| Crystal | Symmetry | Case | Method | Remark | Result |
|---|---|---|---|---|---|
| a-In-Zn-O (cation ratio In:Zn = 1:2) | - | O atom (neighbours Zn at 2.02 Å (which has 4 O), Zn at 2.06 Å (4 O), Zn at 2.08 Å (4 O), In at 2.13 Å (5 O); 2.32 Å from the defect) at an O vacancy (charge +2; the missing O was bonded to 3 In and 2 Zn; nearest metals Zn at 2.2 Å, In at 2.4 Å, In at 2.4 Å, Zn at 2.4 Å and In at 2.6 Å) | HSE06 on r2SCAN geometries | such values missed their lab check; a learned potential made the glass | ¹⁷O quadrupole coupling C_Q (eQV_zz/h) 3.64 MHz; EFG asymmetry parameter η 0.41 |
| an O vacancy with added S near the interface of amorphous Al2O3 on bixbyite In2O3(001) | - | 0.1 Å into the amorphous Al2O3 from interface 1 | DFT (r2SCAN) | one site in one model; a nearby site is lower; a lower state of another sort isn't counted; a lower structure may be missing; not checked against measurements | passivation reaction energy (negative if exothermic) exchanging atoms with orthorhombic S8 (Fermi level at mid-gap of bixbyite In2O3) 1.81 eV; passivation reaction energy (negative if exothermic) from H2S, releasing H2 (Fermi level at mid-gap of bixbyite In2O3) 2.09 eV |
| interstitial H near the interface of amorphous HfO2 on amorphous InGa3Zn2O8 | - | 3.4 Å into the amorphous HfO2 from interface 2, bonded to 1 O at charge +1, bonded to 2 Hf at charge -1 | hybrid DFT (HSE06) | one site in one model; one charge is only metastable; this method missed its lab check; includes rebonding | offset ΔQ of the potential energy minima in the configuration coordinate diagram, +1/-1 8.6 amu^½ Å |
| the gas-phase dissociation BMe2(NMe2)⁺ → BMe2⁺ + NMe2 | - | - | ωB97M-V//ωB97X-D3(BJ) | not checked against measurements | 0 K dissociation energy 2.80 eV |
| Ru(cyclo[C(CHCH3)CHCHCHCH])(EtCp) adsorbed on Ru/Si-terminated CsCl-type RuSi(110) | - | - | rev-vdW-DF2 | - | C-H bond length of the adsorbed species 1.20 Å |
| bixbyite In2O3 | Ia-3 | interstitial Cl | r2SCAN with HSE06 band edges | a lower state may be missing; an unsure finite-size correction; the host's gap may be too narrow | (3+/+) level relative to the valence band maximum 0.51 eV; (3+/+) level's depth below the conduction band minimum 2.09 eV |
| EtSH adsorbed on dried amorphous SiO2, with strained, exposed Si and 1.4 free OH per nm² | - | coverage 0.69 per nm², reacted: split into C2H5S (on Si) and H (on O), 1 S-H bond opened | ωB97M-V//r2SCAN+rVV10 | the same calculation in r2SCAN+rVV10 missed its lab check; one small patch, and a learned potential made the glass; the surface is metastable, as it has a lower form; other products may be lower | E_ads for reactive adsorption from the gas phase (negative if exothermic) -1.16 eV |
| TiAl3 | I4/mmm | Ta on Ti's site | optB86b-vdW on r2SCAN geometries | not checked against measurements | defect formation energy of dissolved Ta, chemical potentials fixed by bulk Ta and bulk Ti 0.26 eV |
| gas-phase dissociative electron attachment e⁻ + Ir(iPr-amd)(CO)2 → Ir(CO)2 + iPr-amd⁻ | - | iPr-amd: N,N'-diisopropylacetamidinato | PBE0-D3(BJ)//ωB97X-D3(BJ) | not checked against measurements | thermochemical onset at 0 K 2.72 eV |
| amorphous InGaZnO4 of low density (5.53 g/cm³) | - | O atom (bonded to 1 In, 1 Ga and 1 Zn; 3.48 Å from the defect) at an O vacancy (charge +2; the missing O was bonded to 2 In and 1 Zn; nearest metals Zn at 2.8 Å, In at 2.9 Å, Zn at 3.2 Å, In at 3.3 Å and Ga at 3.6 Å) | DFT (r2SCAN) | not checked against measurements; a learned potential made the glass; without the cell's charged background, about 0.2 eV higher per unit of positive charge; with the core hole its sign may differ | O 1s binding energy shift without final-state effects, relative to the O average in the defect-free film -0.11 eV; initial-state chemical shift of the O 1s XPS binding energy from the same atom's defect-free value -0.02 eV |
| cubic NiAl | Pm3̄m | Ni antisite on the Al site | r2SCAN + dilute-defect thermodynamics | not checked against measurements | effective defect formation energy E_f,eff from the local Arrhenius slope of concentration at 300 °C, stoichiometric compound 0.68 eV; E_f^eff (300 °C, 0.2 at.% excess Al) 2.05 eV; E_f^eff (300 °C, 0.2 at.% excess Ni) 0.00 eV |
| gaseous Ir(OMe)3 | - | name: trimethoxoiridium | CCSD(T)//ωB97X-D3(BJ) | not checked against measurements | ionisation energy (vertical) 8.09 eV; first adiabatic ionization energy 7.82 eV; vertical electron affinity (VEA) 0.16 eV; EA_ad 1.18 eV; VDE (anion) 2.10 eV |
| CH₂CHCH* → CHCHCH* + H* on the Si-terminated TaSi₂(101̄2) surface | - | - | RPBE//rev-vdW-DF2 | - | energy barrier for the surface reaction from the adsorbed initial state 0.74 eV |
| scandium-doped ZrO₂ in the polar Pca2_1 phase, Sc on 6.25% of cation sites with compensating V_O on 1.56% of O sites | - | Zr₃₀Sc₂O₆₃ SQS (one configuration), (111) film strained biaxially by -1%, collective polarization reversal, o-t-o path | DFT (PBEsol) | not checked against measurements; probably an upper bound | ferroelectric switching energy barrier 28.1 meV per formula unit |
| diamond C(111):H surface (one H per top-layer C) | - | band of the symmetric Mo-O stretch of O bonded to Mo (one mode per cell) at the reacting site after the step C-H* + MoO2Cl2 → C-MoO2Cl* + HCl, A_cell = 0.9 nm² | DFT (PBEsol) | the product may have lower forms | harmonic normal-mode frequency 1001 cm⁻¹ |
| monoclinic (P21/c) ZrO2 with N on 3.12% of the anion sites and F on 3.12% of the anion sites | - | σ = 0, Zr₃₂O₆₀N₂F₂ supercell | r2SCAN+rVV10 | - | density 5.810 g/cc; effective IR-active phonon frequency 351 cm⁻¹ |